Calculated properties

| Compound | Space group | Theory | V spin moment [μB] |
|---|---|---|---|
| orthorhombic Au₂V | Cmcm, No. 63 | MS2 | 1.97 |